First-principles data

Bi3 Sb1 Se3 Te3, atomically thin sheet / DFT-LDA / electron affinity: 4.94 eV
L12 Pd3Sn (Pm-3m), (111) surface, 9.2 Å film / DFT-LDA (remark: doubtful: it includes the strain energy of another functional's geometry) / specific surface energy: 1.57 J/m^2
Cd1 F3 Rb1 (#221) / DFT (PBE) / static dielectric constant ε0: 15.5
(0001) hcp Cd surface (#194), thickness t = 22.6 Å / DFT (PBEsol) / avg. NN distance rNN: 2.939 angstrom / geometric slab thickness excluding atomic radii: 19.68 angstrom / shortest nearest-neighbor distance: 2.939 angstrom
Al1 Li2 O4 V1 (#10) / DFT (PBE) / a-axis lattice constant: 5.088 angstrom / unit-cell parameter b: 2.844 angstrom / unit cell dimension c: 5.135 angstrom
Si1 Ta2 (#140) / DFT (PBEsol) / a-axis lattice constant: 6.143 angstrom / unit cell dimension c: 5.044 angstrom [experiment: a = 6.145, c = 5.029 Å (tetragonal)]
ordered Cs₀.₅K₀.₅F (#123) / r2SCAN meta-GGA / average electron effective mass: 0.49 mₑ
Al2 In1 Sb3 (#119), neutral In on the Al site (InAl), periodic cell with 30 atoms / HSE06 hybrid DFT / calculated largest spacing between adjacent energy levels near the Fermi level: 1.565 eV / calculated gap between the highest occupied and lowest unoccupied levels: 1.565 eV
La2 Lu1 O6 Sc1 (#156) / DFT (PBE) (remark: doubtful: the cell is unstable against strain in DFT) / elastic tensor component C11: 189.5 GPa / elastic tensor component C12: 138.3 GPa / elastic tensor component C13: 69.86 GPa / elastic tensor component C33: 125.6 GPa / elastic tensor component C44: 54.47 GPa
ordered HfS₁.₅Te₀.₅ (#156), neutral missing S atom (VS) (site 2 of 3), vs. pure elements, 24 atoms/cell / SevenNet-0 (machine-learned potential) (remark: doubtful: it includes the strain energy of another functional's geometry) / E_f: 3.44 eV
(11-20) ordered Hg₀.₈Zn₀.₂S surface (#160), thickness t = 6.2 Å / HSE06+D4 / ionization potential: 6.28 eV
Ga1 O4 P1 (#82) / WC (remark: doubtful: it includes the strain energy of another functional's geometry) / formation enthalpy: -2.02 eV/atom [experiment: Ga1 O4 P1 (trigonal, P3121): formation enthalpy -1413 kJ/mol, or -2.441 eV/atom]
ordered InSe₀.₅S₀.₅ (#8), atomically thin sheet, 1-layer / revPBE+D3(BJ) (remark: doubtful: it includes the strain energy of another functional's geometry) / formation enthalpy: -0.47 eV/atom
(11-20) delafossite PdCoO₂ surface (#166), thickness t = 7.0 Å / PET-OMat-S (machine-learned potential) / specific surface energy: 1.25 J/m^2
ordered W₀.₅Mo₀.₅GeSi (#65), neutral missing Ge atom (VGe), vs. pure elements, 36 atoms/cell / r2SCAN+D3(BJ) (remark: doubtful: it includes the strain energy of another functional's geometry) / E_f: 1.93 eV
(1 0 0) ordered Cd₀.₅Zn₀.₅Te surface (#31), thickness t = 6.8 Å / PBE0@PBE / calculated band gap: 3.39 eV
double perovskite K₂AgSbCl₆ / DFT (PBEsol) / theoretical density: 3.002 g/cm3 / avg. NN distance rNN: 2.834 angstrom / a-axis lattice constant: 10.48 angstrom / average distance from K to its 12 nearest neighbors: 3.706 angstrom
HfZrTiGeO8 (I-4) / r2SCAN meta-GGA / average electron effective mass: 2.33 mₑ
(0 0 1) K1 O2 Sb1 surface (#15), thickness t = 9.2 Å / PBE+D3(BJ) / electron affinity: 2.44 eV
(0 1 0) ordered Hf₀.₅Ti₀.₅O₂ surface (#7), thickness t = 14.7 Å / DFT-LDA / specific surface energy: 1.43 J/m^2
(10-10) Al3 O6 Sc1 surface (#164), thickness t = 5.4 Å / DFT (PBE) / calculated band gap: 3.08 eV
Bi1 Sb3 Se6, neutral missing Se atom (VSe) (site 1 of 6) in a sheet, periodic cell with 20 atoms / DFT (PBE) / ionization potential: 4.90 eV
(1 0 0) Al1 Cu1 Ni1 surface (#107), thickness t = 7.4 Å / DFT (PBEsol) / work function φ: 4.44 eV
Mo3 S4 Se1 Te1 (#8), neutral Se on the S site (SeS) (site 2 of 4), vs. pure elements, 27 atoms/cell / PBE+D3(BJ) / E_f: 0.50 eV